substitutional Ir on the Ta site in amorphous TaC, mean across local environments, one per site
functional: RPBE on r2SCAN geometries
remark: not checked against measurements; a learned potential made the glass; some hops don't start from their lowest state; sites were chosen for an easy hop of the host's atom
hopping barrier to a neighbouring vacant Ta site: 0.65 eV

substitutional Cu on the Ta site in amorphous Ta$_{39}$Al$_{14}$N$_{47}$, mean across local environments, one per site
functional: r²SCAN
remark: not checked against measurements; a learned potential made the glass; sites were chosen for an easy hop of the host's atom
hopping barrier to a neighbouring vacant Ta site: 0.32 eV

substitutional Na on the Ta site in amorphous Ta$_{50}$Si$_{20}$N$_{30}$, mean across local environments, one per site
functional: RPBE on r2SCAN geometries
remark: not checked against measurements; a learned potential made the glass; only 2 sites gave a value; sites were chosen for an easy hop of the host's atom
hopping barrier to a neighbouring vacant Ta site: 0.39 eV
Q − Q$_{self}$ for the vacancy hop, with Ta as the self-diffusing atom (barrier difference less binding): -1.61 eV

B on Ta's site in amorphous Ta2N, mean over sites
functional: RPBE on r2SCAN geometries
remark: not checked against measurements; a learned potential made the glass; some hops don't start from their lowest state; sites were chosen for an easy hop of the host's atom
hopping barrier to a neighbouring vacant Ta site: 0.44 eV

Sn on Ta's site in amorphous Ta4N5, mean over sites
functional: RPBE on r2SCAN geometries
remark: not checked against measurements; a learned potential made the glass; sites were chosen for an easy hop of the host's atom
hopping barrier to a neighbouring vacant Ta site: 0.92 eV

substitutional Ir on the Ta site in amorphous Ta$_{2}$N, mean across local environments, one per site
functional: RPBE on r2SCAN geometries
remark: not checked against measurements; a learned potential made the glass; other atoms move most in some hops; some hops don't start from their lowest state; sites were chosen for an easy hop of the host's atom
hopping barrier to a neighbouring vacant Ta site: 0.57 eV

substitutional Zn on the Ta site in amorphous Ta$_{50}$Si$_{20}$N$_{30}$, mean across local environments, one per site
functional: r²SCAN
remark: not checked against measurements; a learned potential made the glass; only 2 sites gave a value; sites were chosen for an easy hop of the host's atom
hopping barrier to a neighbouring vacant Ta site: 0.61 eV
Q − Q$_{self}$ for the vacancy hop, with Ta as the self-diffusing atom (barrier difference less binding): -1.56 eV

Na on Ta's site in amorphous Ru50Ta50, mean over sites
functional: RPBE on r2SCAN geometries
remark: not checked against measurements; a learned potential made the glass; only 1 site gave a value; sites were chosen for an easy hop of the host's atom
hopping barrier to a neighbouring vacant Ta site: 0.20 eV

Pt on Ta's site in amorphous Ta50Si20N30, mean over sites
functional: RPBE on r2SCAN geometries
remark: not checked against measurements; a learned potential made the glass; sites were chosen for an easy hop of the host's atom
hopping barrier to a neighbouring vacant Ta site: 0.67 eV

Si on Ta's site in amorphous Ta50Si20N30, mean over sites
functional: r²SCAN
remark: not checked against measurements; a learned potential made the glass; some hops end in hardly any well; sites were chosen for an easy hop of the host's atom
hopping barrier to a neighbouring vacant Ta site: 0.76 eV

substitutional Cu on the Ta site in amorphous Ta$_{50}$Si$_{20}$N$_{30}$, mean across local environments, one per site
functional: RPBE on r2SCAN geometries
remark: not checked against measurements; a learned potential made the glass; some hops end in hardly any well; sites were chosen for an easy hop of the host's atom
hopping barrier to a neighbouring vacant Ta site: 0.39 eV
Q − Q$_{self}$ for the vacancy hop, with Ta as the self-diffusing atom (barrier difference less binding): -1.38 eV

substitutional Rh on the Ta site in amorphous Ta$_{50}$N$_{32}$O$_{18}$, mean across local environments, one per site
functional: RPBE on r2SCAN geometries
remark: not checked against measurements; a learned potential made the glass; some hops end in hardly any well; sites were chosen for an easy hop of the host's atom
hopping barrier to a neighbouring vacant Ta site: 2.16 eV

Bi on Ta's site in amorphous Ta2N, mean over sites
functional: r²SCAN
remark: not checked against measurements; a learned potential made the glass; only 1 site gave a value; sites were chosen for an easy hop of the host's atom
hopping barrier to a neighbouring vacant Ta site: 1.07 eV

substitutional Si on the Ta site in amorphous Ta$_{4}$N$_{5}$, mean across local environments, one per site
functional: PBEsol on r2SCAN geometries
remark: not checked against measurements; a learned potential made the glass; sites were chosen for an easy hop of the host's atom
hopping barrier to a neighbouring vacant Ta site: 0.62 eV

substitutional Pd on the Ta site in amorphous Ta$_{4}$N$_{5}$, mean across local environments, one per site
functional: PBEsol on r2SCAN geometries
remark: not checked against measurements; a learned potential made the glass; sites were chosen for an easy hop of the host's atom
hopping barrier to a neighbouring vacant Ta site: 0.82 eV